DFT results

| formula | space group | system | functional | total magnetic moment per atom [μ_B/atom] |
|---|---|---|---|---|
| CoKO3Y | Imm2 | - | r2SCAN | 0.17 |
| Bi2RuFeO6 | R3 | -1% biaxial strain in the (0001) plane | PBEsol | 0.39 |
| Mg6MnNiO8 | P4/mmm | - | PBE+U | 0.19 |
| AgCr2O4 | Fd-3m | - | PBE+U | 0.71 |